CH$_3$CHCHCCH(ads) on Mo(321) by detailed balance with unit sticking on rev-vdW-DF2 (remark: this method missed its lab check on binding energies) → log10 of the desorption rate constant in s⁻¹ (200 °C) -29.7, log10 of the desorption rate constant in s⁻¹ (300 °C) -21.0, log10 of the desorption rate constant in s⁻¹ (400 °C) -15.0
EtCpH(ads) on Ru(10-11), EtCpH: 1-ethylcyclopentadiene by detailed balance with unit sticking on RPBE//rev-vdW-DF2 (remark: the same calculation in rev-vdW-DF2 missed its lab check on binding energies) → log10 of the desorption rate constant in s⁻¹ (200 °C) 10.3, log10 of the desorption rate constant in s⁻¹ (300 °C) 11.9, log10 of the desorption rate constant in s⁻¹ (400 °C) 12.9